Calculated properties

DFT-r2SCAN predicts that delta-tripotassium hexafluoroaluminate (started as Immm) has a relative energy E_rel (reference: Fm-3m structure) of 0.02 meV/atom. LDA+SOC predicts that MnCu2Ga (space group P4/mmm) (remark: not the ground state; doubtful: it includes the strain energy of another functional's geometry) has a relative energy E_rel (reference: Fm-3m structure) of 2.59 meV/atom. DFT-r2SCAN predicts that PtPdSi2 (space group P4/mmm) (remark: doubtful: it includes the strain energy of another functional's geometry) has a relative energy E_rel (reference: Fm-3m structure) of 29.51 meV/atom.